Crystal & Symmetry & Functional & Result & expt. \\
\hline
YScCd & I4mm, no. 107 & OFR2 & formation energy from the elements -0.18 eV per atom & - \\
HfS2 & I4/m & HSE & calculated electronic band gap 2.06 eV & HfS2 (P-3m1): band gap 1.96 eV (n-type) \\
CsLiZnF$_{6}$ & P312, no. 149 & PBEsol+D3(BJ) & N(E) within ~0.2 eV of E$_{F}$ 1.079 states/eV per atom & - \\
MoCu$_{2}$ & P6/mmm, no. 191 & MACE-MPA-0 (machine-learned potential) & G$_{VRH}$ 77.21 GPa; VRH-averaged elastic modulus E 206.5 GPa; single-crystal elastic constant C11 322.1 GPa; single-crystal elastic constant C12 126.3 GPa; single-crystal elastic constant C13 158.7 GPa; single-crystal elastic constant C33 385.8 GPa & - \\